Calculated properties

Within r²SCAN, fluorite-type CoSi$_2$ (Fm-3m, No. 225) (+4.5% shear deformation between [001] and [110]) is found to have a lowest optical phonon at the zone centre (negative if imaginary) of 326.9 cm⁻¹. Within rigid-ion Morse (force field), Ba1 O3 Zr1 (I4/mcm, No. 140) (ε_[001] = -1.5%, uniaxial) (remark: doubtful: the result may have an error that comes from the set-up or the analysis) is found to have a lowest optical phonon at the zone centre (negative if imaginary) of 136.8 cm⁻¹. Within PBE, wurtzite AlN is found to have a lowest optical phonon at the zone centre (negative if imaginary) of 235.8 cm⁻¹, a mean electronic relative permittivity of 4.562, a long-wavelength refractive index (mean over directions) of 2.136 and a birefringence (extraordinary less ordinary index) of 0.051. In experiments on it, the electronic permittivity is 4.6 and the refractive index is 2.15 (wurtzite, 300 K, infrared). Within r²SCAN, K1 Lu1 S2 (R-3m, No. 166) (pressure: 0.5 GPa) is found to have a lowest optical phonon at the zone centre (negative if imaginary) of 111.3 cm⁻¹. Within SevenNet-0 (machine-learned potential), Ag1 Ca1 Ga1 Sb2 (P3m1, No. 156) is found to have a lowest optical phonon at the zone centre (negative if imaginary) of 38.47 cm⁻¹. TaNbP2 (Imm2) (+0.5% biaxial strain in the (010) plane) was studied in LDA, where its lowest optical phonon at the zone centre (negative if imaginary) equals 162.6 cm⁻¹. Al1 Cs1 S1 Te1 (Pmm2, No. 25) was studied in MACE-MPA-0 (machine-learned potential), where its lowest optical phonon at the zone centre (negative if imaginary) equals 26.37 cm⁻¹. Within PET-OMat-S (machine-learned potential), cubic KTaO$_3$ ((001) plane strained biaxially by -1%) is found to have a lowest optical phonon at the zone centre (negative if imaginary) of -99.65 cm⁻¹. Within LDA, wurtzite InN (P63mc) (+1.5% uniaxial strain along [1-100]) is found to have a lowest optical phonon at the zone centre (negative if imaginary) of 84.47 cm⁻¹. Within r²SCAN, S5 Sn3 Zn2 (I4/mmm, No. 139) is found to have a lowest optical phonon at the zone centre (negative if imaginary) of -139.0 cm⁻¹. Within r²SCAN, Sb2 Th1 (P4/nmm, No. 129) (biaxially strained by +1.5% in the (110) plane, cell otherwise fixed) is found to have a lowest optical phonon at the zone centre (negative if imaginary) of 46.50 cm⁻¹. As1 K4 Sb1 Zn1 (R3m, No. 160) was studied in PBE, where its lowest optical phonon at the zone centre (negative if imaginary) equals 29.81 cm⁻¹. Cs1 Sr4 (R-3m, No. 166) was studied in PET-OMAD-S (machine-learned potential), where its lowest optical phonon at the zone centre (negative if imaginary) equals 17.30 cm⁻¹. Within PBE, Nb1 V1 (Cmmm, No. 65) ((010) plane strained biaxially by -2.4%) is found to have a lowest optical phonon at the zone centre (negative if imaginary) of 134.1 cm⁻¹. Within PBE, As1 Sb3 (R-3m, No. 166) ((0001) plane strained biaxially by +3%) is found to have a lowest optical phonon at the zone centre (negative if imaginary) of 39.14 cm⁻¹. SnSiO4 (Cmmm) (-1.5% biaxial strain in the (001) plane, other dimensions held) was studied in rigid-ion Morse (force field), where its lowest optical phonon at the zone centre (negative if imaginary) equals -204.3 cm⁻¹. Within MACE-MPA-0 (machine-learned potential), C1 Hf1 N1 Ti1 (P4/mmm, No. 123) (biaxially strained by +2.25% in the (001) plane, cell otherwise fixed) is found to have a lowest optical phonon at the zone centre (negative if imaginary) of 165.9 cm⁻¹. HfSiO4 (Cmmm) (-1.5% uniaxial strain along [001]) was studied in PET-OMat-S (machine-learned potential), where its lowest optical phonon at the zone centre (negative if imaginary) equals 147.3 cm⁻¹. ordered Ga$_{0.5}$Al$_{0.5}$P$_{0.25}$As$_{0.75}$ (P-4m2, No. 115) ((001) plane strained biaxially by -0.5%) was studied in PBEsol, where its lowest optical phonon at the zone centre (negative if imaginary) equals 69.03 cm⁻¹. Within MACE-MPA-0+D3(BJ) (machine-learned potential), Zr3GeO8 (C2/m) is found to have a lowest optical phonon at the zone centre (negative if imaginary) of 46.06 cm⁻¹. Y2VCrO6 (P4/mmm) was studied in SevenNet-0 (machine-learned potential), where its lowest optical phonon at the zone centre (negative if imaginary) equals -198.8 cm⁻¹. Within SevenNet-0 (machine-learned potential), Cd1 O4 Pd1 Sr2 (P4/mmm, No. 123) is found to have a lowest optical phonon at the zone centre (negative if imaginary) of -93.06 cm⁻¹. Within PBE, PbZnS2 (P3m1) is found to have a lowest optical phonon at the zone centre (negative if imaginary) of 34.56 cm⁻¹, a mean electronic relative permittivity of 7.074 and a long-wavelength refractive index (mean over directions) of 2.660. Within MEAM (force field), rocksalt TiN (Fm-3m, No. 225) (ε_[001] = +2%, uniaxial) is found to have a lowest optical phonon at the zone centre (negative if imaginary) of 406.6 cm⁻¹. Within PET-OMat-S (machine-learned potential), C4 Si3 Ti1 (P3m1, No. 156) is found to have a lowest optical phonon at the zone centre (negative if imaginary) of 115.7 cm⁻¹. Within r²SCAN, Cd4 K1 P3 (R-3m, No. 166) is found to have a lowest optical phonon at the zone centre (negative if imaginary) of 41.44 cm⁻¹. BaCaZr2O6 (Pmm2) was studied in MACE-MPA-0 (machine-learned potential), where its lowest optical phonon at the zone centre (negative if imaginary) equals -126.8 cm⁻¹. SiGe (P-3m1) (+2.4% biaxial strain in the (0001) plane) was studied in Tersoff (force field), where its lowest optical phonon at the zone centre (negative if imaginary) equals 82.52 cm⁻¹. 1T-CrS$_2$ was studied in rVV10, where its lowest optical phonon at the zone centre (negative if imaginary) equals 176.8 cm⁻¹. Within SevenNet-0+D3(BJ) (machine-learned potential), Mo1 Se1 Te1 (R3m, No. 160) is found to have a lowest optical phonon at the zone centre (negative if imaginary) of 95.64 cm⁻¹. Pt1 Sn1 Ti1 (F-43m, No. 216) (cell parameters taken from TiPtGe) was studied in PBE, where its lowest optical phonon at the zone centre (negative if imaginary) equals 218.0 cm⁻¹, its mean electronic relative permittivity equals 18.69, its long-wavelength refractive index (mean over directions) equals 4.323 and its birefringence (extraordinary less ordinary index) equals 0.000. Within Stillinger-Weber (force field), ordered HgS$_{0.5}$Se$_{0.25}$Te$_{0.25}$ (P3m1, No. 156) is found to have a lowest optical phonon at the zone centre (negative if imaginary) of 29.96 cm⁻¹.